Calculated properties

Ba3Te2O9 (P6_3/mmc, hexagonal), Ta substituting for Te (Ta_Te) | r2SCAN, against HSE06's band edges | acceptor transition level relative to the valence band maximum: 1.37 eV | deepest defect energy level (above the VBM or below the CBM, whichever is closer): 1.37 eV | defect luminescence band maximum: 1.72 eV | defect capture barrier E_b (classical): 0.53 eV
manganese mononitride (P6_3/mmc, hexagonal) | r²SCAN | theoretical density: 5.33 g/cm³ | ΔE vs. competing phases: 11 meV atom⁻¹ | cohesive energy: 4.59 eV per atom | total DOS at the Fermi energy: 0.26 per eV per atom
AgZn2BO4 (I-42m), (110) surface | r²SCAN | surface energy per unit area: 0.92 J/m²
CsAsSe3 (P21), (001) surface | r2SCAN+rVV10 | surface energy per unit area: 0.23 J/m²
La8Si5ON14 (P-1, triclinic) | HSE | calculated E_gap: 3.40 eV
Ce3HgO (Pm-3m), (110) surface | r2SCAN+rVV10 | surface energy per unit area: 1.21 J/m²
Cu2ZnSnS4 (Pmn21) | HSE | net spin moment: 0.00 Bohr magnetons per atom
B11 TiAu | derived from r2SCAN, and from the RPA on the lowest face (on RPBE's orbitals, with r2SCAN's relaxation) | Rice–Thomson ratio μb/γ (b = atomic spacing, γ = RPA surface energy): 9.3
CoAl31 (Pm-3m), (221) surface, no spin | r²SCAN | surface energy per unit area: 1.07 J/m²
Sr2GaGeP (P2_1/m, monoclinic) | HSE | formation enthalpy: -0.80 eV per atom
Lu2CdO4 (Fd-3m, cubic) | r²SCAN | net spin moment: 0.00 Bohr magnetons per atom
(210) ordered GeTe0.25Se0.75 surface (Pmn2_1, orthorhombic) | r2SCAN+rVV10 | surface energy per unit area: 0.33 J/m²